First-principles data

Calculations on La3O in P6322 with HSE06 (remark: without LO-TO splitting) yield a top zone-centre optical mode of 245 cm⁻¹. Calculations on In7GaSb5As3 in P3m1 (at 8 GPa) with HSE12s yield a theoretical band gap of 0.00 eV. With r2SCAN, we obtain for Hf2CoMg in F-43m an electronic density of states near the Fermi level (within about 0.2 eV) of 0.652 states/eV per atom, a Fermi-surface average of vF of 1.880 10⁵ m/s, a spin polarisation in the vicinity of the Fermi level of 78.58 % and a largest atomic spin magnetic moment of 1.372 μ_B. With PBEsol, we obtain for Heusler Co2MnGa in Fm-3m (-2.4% uniaxial strain along [110], other dimensions held) an orbital magnetic moment μL of the most magnetic species of 0.016 μ_B, an E_strain of 8.329 meV/atom and a uniaxial normal stress (compression negative) of -10.21 GPa. Calculations on Co2NiPt2 in R3m with PBEsol yield a net spin moment of 1.01 μ_B/atom. With SevenNet-0 (machine-learned potential), we obtain for TiFeIr6 in P-6m2 (remark: not the ground state) a lowest q = 0 optical phonon frequency ν_opt (minus sign if imaginary) of 28.83 cm⁻¹. Calculations on C22H10Cl4N2 in P-1 (at 1.5 GPa) with BEEF-vdW yield an electron band mass of 2.29 m₀. Calculations on LaHAt2 in R3m with rev-vdW-DF2 yield a single-crystal elastic constant C33 of 30.13 GPa, a single-crystal elastic constant C44 of 6.95 GPa and a Poisson's ratio from the Hill-averaged bulk and shear moduli of 0.246. With PBEsol+U, we obtain for RbMnCl3 in P4/mbm (spins up-up-down) a net spin moment of 0.33 μ_B/atom. Calculations on LuCoPb in P63/mmc with PET-OMat-S (machine-learned potential) yield a bulk modulus of 85 GPa. With vdW-DF-C09, we obtain for PbSbF5 in Cc a theoretical minimum direct band gap of 4.434 eV. With rVV10, we obtain for CBr4N2S3 in Pna2_1 (at 3 GPa) a lowest q = 0 optical phonon frequency ν_opt (minus sign if imaginary) of 38.05 cm⁻¹. Calculations on PuF3 in P6_3/mmc (+0.8% uniaxial deformation along [11-20]) with HSE06 yield a largest atomic spin magnetic moment of 4.454 μ_B. With PBEsol, we obtain for Co2Pd3 in C2/m an electronic density of states near the Fermi level (within about 0.2 eV) of 1.047 states/eV per atom, a spin polarisation in the vicinity of the Fermi level of -77.18 % and a largest atomic spin magnetic moment of 1.986 μ_B. With PET-OMat-S (machine-learned potential), we obtain for V2Cr3 in I4/mmm a bulk modulus of 213 GPa. Calculations on CsAuHgS2 in Cmme with r2SCAN yield a mean atomic volume of 29.6 A^3/atom.